Calculated properties

Compound	Symmetry	System	Theory	Electron effective mass [m0]
Al<sub>2</sub>TaNbO<sub>8</sub>	#8	biaxially strained by +3.6% in the (001) plane	r2SCAN+D3(BJ)-ATM	1.80